Computed values

hybrid DFT (HSE06) run on EuPdGe3(100) surface (space group I4mm), 8.9 Å thick layer (remark: doubtful: it includes the strain energy of another functional's geometry) finished: surface energy = 0.76 J/m²
rVV10 run on Hf2Ti2SnS10 (space group C2/m), sheet, 1 layer finished: electron affinity = 5.78 eV
DFT (r2SCAN) run on RuCuZn2(110) surface (space group Fm-3m), 4.2 Å thick layer finished: surface energy = 1.52 J/m²
DFT-LDA run on ZrNbO4(001) surface (space group C2/m), 19.2 Å thick layer (remark: doubtful: it includes the strain energy of another functional's geometry) finished: surface energy = 0.84 J/m²
PBEsol+U+SOC run on plutonium oxychloride (PuOCl) (space group P4/nmm) finished: net magnetic moment = 1.57 μB per atom
PET-OMat-S (machine-learned potential) run on Ru2Co3Ni2 (space group R3m) finished: shear modulus (Hill average) = 109.5 GPa, Young's modulus (Hill average) = 276.9 GPa, elastic constant C11 = 383.6 GPa, elastic constant C12 = 138.7 GPa, elastic constant C13 = 90.60 GPa, elastic constant C33 = 365.3 GPa
SevenNet-l3i5 (machine-learned potential) run on AuCoS2 (space group P6_3/mmc) finished: elastic constant C44 = 24.20 GPa, Poisson's ratio (Hill average) = 0.338, longitudinal speed of sound in a polycrystal = 4.187 km/s, transverse speed of sound in a polycrystal = 2.070 km/s, elastic Debye temperature = 267.3 K
HISS run on TiMo3Ga2C2 (space group P3m1), Mn substituting for Mo (Mn_Mo) (site 2 of 3), 1 in every 12 substituted finished: density of states within about 0.4 eV of the Fermi level = 0.285 states/eV per atom, spin polarisation near the Fermi level = -11.00 %, net spin moment of the cell = 3.505 μB, largest spin moment on one atom = 3.833 μB